DFT results

At the WC level, CuInBaS3 in Cmcm shows a calculated band gap of 0.43 eV.

At the MACE-MPA-0 (machine-learned potential) level, WCr2PtN in P4/mmm shows a formation energy of -0.35 eV/atom.

According to r2SCAN+SOC, Bi2ZrTi3P2 in P-6m2 (at 10 gigapascals) has a calculated band gap of 0.00 eV.

At the LDA level, InCoSc2 in P4/mmm (remark: doubtful) shows a formation energy of -0.49 eV/atom.